Computed values

When AgAlSnS4 in I-4 (+1.6% biaxial strain in the (001) plane, other dimensions held) is calculated with PET-OMat-S (machine-learned potential), the energy relative to the unstrained cell is 2.587 meV/atom and the mean in-plane stress, positive in tension is 1.050 GPa.

We ran optB88-vdW on LaIBr2 in Cmc21 (+2% uniaxial strain along [100]) and found that its energy relative to the unstrained cell is 1.932 meV/atom and its uniaxial stress, positive in tension is 0.892 GPa.

When YHOSe in P21/m (-4.5% biaxial strain in the (001) plane, other dimensions held) is calculated with r²SCAN, the energy relative to the unstrained cell is 40.96 meV/atom and the mean in-plane stress, positive in tension is -9.591 GPa.

We ran vdW-DF-cx on BeHg3S2Se2 in Fmm2 (+2% biaxial strain in the (001) plane, other dimensions held) and found that its energy relative to the unstrained cell is 6.929 meV/atom and its mean in-plane stress, positive in tension is 2.306 GPa.

When Pb2SnSe2Te in P-3m1 (+4.5% biaxial strain in the (10-10) plane) is calculated with rev-vdW-DF2, the energy relative to the unstrained cell is 27.12 meV/atom and the mean in-plane stress, positive in tension is 2.907 GPa.

When Cd3HgSTe3 in P3m1 (-1% uniaxial strain along [11-20]) is calculated with Stillinger-Weber (force field), the energy relative to the unstrained cell is 0.565 meV/atom and the uniaxial stress, positive in tension is -0.576 GPa.

When InAl5AsSb5 in P3m1 (-1.5% biaxial strain in the (11-20) plane) is calculated with r²SCAN, the energy relative to the unstrained cell is 4.859 meV/atom and the mean in-plane stress, positive in tension is -1.791 GPa.

When Sr4Te3 in R-3m (+2% uniaxial strain along [11-20]) is calculated with MS1, the energy relative to the unstrained cell is 1.713 meV/atom and the uniaxial stress, positive in tension is 0.707 GPa.